Compound, Symmetry, Functional, Result
AlB2Ru5Ta2, P4/mbm, r²SCAN, average atomic basin volume of tantalum from Bader analysis 12.8 Å^3; average atomic basin volume of ruthenium from Bader analysis 16.4 Å^3; average atomic basin volume of aluminum from Bader analysis 5.1 Å^3; average atomic basin volume of boron from Bader analysis 7.1 Å^3
Al6MgRh5, Immm, r²SCAN, average atomic basin volume of magnesium from Bader analysis 5.1 Å^3; average atomic basin volume of rhodium from Bader analysis 24.3 Å^3; average atomic basin volume of aluminum from Bader analysis 6.3 Å^3
Mn2O4V, Cm, r²SCAN+U, average atomic basin volume of manganese from Bader analysis 9.4 Å^3; average atomic basin volume of vanadium from Bader analysis 8.7 Å^3; average atomic basin volume of oxygen from Bader analysis 12.8 Å^3
Ba4F4FeGa2S6, Pnma, r²SCAN, average atomic basin volume of barium from Bader analysis 24.6 Å^3; average atomic basin volume of iron from Bader analysis 11.8 Å^3; average atomic basin volume of gallium from Bader analysis 12.0 Å^3; average atomic basin volume of sulfur from Bader analysis 28.7 Å^3; average atomic basin volume of fluorine from Bader analysis 15.0 Å^3
PdRh2Sb, I4/mmm, r²SCAN, average atomic basin volume of rhodium from Bader analysis 15.4 Å^3; average atomic basin volume of palladium from Bader analysis 14.8 Å^3; average atomic basin volume of antimony from Bader analysis 16.1 Å^3
CaCeCuSe3, Cmcm, r²SCAN+rVV10, average atomic basin volume of calcium from Bader analysis 14.6 Å^3; average atomic basin volume of cerium from Bader analysis 20.4 Å^3; average atomic basin volume of copper from Bader analysis 14.7 Å^3; average atomic basin volume of selenium from Bader analysis 32.2 Å^3
Ca2MnSb2, Cmc2_1, r²SCAN+rVV10, average atomic basin volume of calcium from Bader analysis 15.4 Å^3; average atomic basin volume of manganese from Bader analysis 17.5 Å^3; average atomic basin volume of antimony from Bader analysis 47.5 Å^3
BiCuPdSe3, P2_12_12_1, r²SCAN, average atomic basin volume of bismuth from Bader analysis 26.1 Å^3; average atomic basin volume of copper from Bader analysis 14.6 Å^3; average atomic basin volume of palladium from Bader analysis 19.6 Å^3; average atomic basin volume of selenium from Bader analysis 26.1 Å^3
Ta4CoB, P4/mcc, r²SCAN, average atomic basin volume of tantalum from Bader analysis 15.3 Å^3; average atomic basin volume of cobalt from Bader analysis 13.9 Å^3; average atomic basin volume of boron from Bader analysis 11.8 Å^3
CaGa12Ir6, R-3m, r²SCAN, average atomic basin volume of calcium from Bader analysis 16.3 Å^3; average atomic basin volume of iridium from Bader analysis 22.2 Å^3; average atomic basin volume of gallium from Bader analysis 14.3 Å^3
AuNiSc2, P4/mmm, r²SCAN, average atomic basin volume of scandium from Bader analysis 11.0 Å^3; average atomic basin volume of nickel from Bader analysis 21.4 Å^3; average atomic basin volume of gold from Bader analysis 26.6 Å^3
Co3Ni12Rh, P4/mmm, r²SCAN, average atomic basin volume of cobalt from Bader analysis 10.4 Å^3; average atomic basin volume of nickel from Bader analysis 10.7 Å^3; average atomic basin volume of rhodium from Bader analysis 14.4 Å^3
Ti2Au3Al, P2/m, r²SCAN, average atomic basin volume of titanium from Bader analysis 10.7 Å^3; average atomic basin volume of gold from Bader analysis 23.8 Å^3; average atomic basin volume of aluminum from Bader analysis 7.3 Å^3
Ba2Pd4Ge3Sb, P-4m2, r²SCAN, average atomic basin volume of barium from Bader analysis 24.7 Å^3; average atomic basin volume of palladium from Bader analysis 21.7 Å^3; average atomic basin volume of germanium from Bader analysis 19.8 Å^3; average atomic basin volume of antimony from Bader analysis 24.2 Å^3
BaO6SnTe, P-31c, r²SCAN, average atomic basin volume of barium from Bader analysis 26.2 Å^3; average atomic basin volume of tin from Bader analysis 10.2 Å^3; average atomic basin volume of tellurium from Bader analysis 8.7 Å^3; average atomic basin volume of oxygen from Bader analysis 16.3 Å^3
alpha-copper molybdate, P-1, r²SCAN, average atomic basin volume of copper from Bader analysis 9.8 Å^3; average atomic basin volume of molybdenum from Bader analysis 11.0 Å^3; average atomic basin volume of oxygen from Bader analysis 15.9 Å^3
La2N3Rh, Immm, r²SCAN, average atomic basin volume of lanthanum from Bader analysis 18.6 Å^3; average atomic basin volume of rhodium from Bader analysis 16.2 Å^3; average atomic basin volume of nitrogen from Bader analysis 13.1 Å^3
CoLa4N, C2/m, r²SCAN+rVV10, average atomic basin volume of lanthanum from Bader analysis 32.0 Å^3; average atomic basin volume of cobalt from Bader analysis 25.0 Å^3; average atomic basin volume of nitrogen from Bader analysis 15.6 Å^3
La7Ni16, I-42m, r²SCAN, average atomic basin volume of lanthanum from Bader analysis 20.3 Å^3; average atomic basin volume of nickel from Bader analysis 14.9 Å^3
CdF6MoTl2, Fm-3m, r²SCAN+U, average atomic basin volume of thallium from Bader analysis 29.4 Å^3; average atomic basin volume of cadmium from Bader analysis 16.8 Å^3; average atomic basin volume of molybdenum from Bader analysis 12.5 Å^3; average atomic basin volume of fluorine from Bader analysis 14.2 Å^3
In2PtRh3Y2, P3m1, r²SCAN, average atomic basin volume of yttrium from Bader analysis 14.8 Å^3; average atomic basin volume of rhodium from Bader analysis 21.4 Å^3; average atomic basin volume of platinum from Bader analysis 24.5 Å^3; average atomic basin volume of indium from Bader analysis 19.0 Å^3
La2O6Rb3Y, C2/m, r²SCAN, average atomic basin volume of rubidium from Bader analysis 24.6 Å^3; average atomic basin volume of lanthanum from Bader analysis 19.3 Å^3; average atomic basin volume of yttrium from Bader analysis 13.1 Å^3; average atomic basin volume of oxygen from Bader analysis 16.8 Å^3
CuF11Hf2, C2/c, r²SCAN, average atomic basin volume of copper from Bader analysis 7.0 Å^3; average atomic basin volume of hafnium from Bader analysis 9.8 Å^3; average atomic basin volume of fluorine from Bader analysis 14.1 Å^3
AuBi2, P-3m1, r²SCAN+rVV10, average atomic basin volume of gold from Bader analysis 25.3 Å^3; average atomic basin volume of bismuth from Bader analysis 29.1 Å^3
Ba2Sb, I4/mmm, r²SCAN+rVV10, average atomic basin volume of barium from Bader analysis 34.7 Å^3; average atomic basin volume of antimony from Bader analysis 58.4 Å^3
Na4Cr2O8·3H2O, Fdd2, r²SCAN, average atomic basin volume of sodium from Bader analysis 8.6 Å^3; average atomic basin volume of chromium from Bader analysis 7.1 Å^3; average atomic basin volume of oxygen from Bader analysis 17.5 Å^3; average atomic basin volume of hydrogen from Bader analysis 1.9 Å^3
Sc2Pd3In5, Cmc21, r²SCAN, average atomic basin volume of scandium from Bader analysis 12.9 Å^3; average atomic basin volume of palladium from Bader analysis 23.1 Å^3; average atomic basin volume of indium from Bader analysis 21.7 Å^3
Ba6InZn5, Cmmm, r²SCAN, average atomic basin volume of barium from Bader analysis 31.4 Å^3; average atomic basin volume of zinc from Bader analysis 36.9 Å^3; average atomic basin volume of indium from Bader analysis 44.6 Å^3
Dy3Ni13B2, P6/mmm, r²SCAN, average atomic basin volume of dysprosium from Bader analysis 15.0 Å^3; average atomic basin volume of nickel from Bader analysis 12.6 Å^3; average atomic basin volume of boron from Bader analysis 7.6 Å^3
PdRh2Y4, R-3m, r²SCAN, average atomic basin volume of yttrium from Bader analysis 16.9 Å^3; average atomic basin volume of rhodium from Bader analysis 33.9 Å^3; average atomic basin volume of palladium from Bader analysis 25.1 Å^3
InMg5Pt, P4/mmm, r²SCAN, average atomic basin volume of magnesium from Bader analysis 7.8 Å^3; average atomic basin volume of platinum from Bader analysis 54.6 Å^3; average atomic basin volume of indium from Bader analysis 53.1 Å^3
Ag3Au4Al2, C2/m, r²SCAN, average atomic basin volume of silver from Bader analysis 15.9 Å^3; average atomic basin volume of gold from Bader analysis 21.8 Å^3; average atomic basin volume of aluminum from Bader analysis 8.1 Å^3